{"compound": "Zn8RuTa7O28", "space_group": "P1", "method": "r2SCAN", "ΔE_f [eV per atom]": -2.4}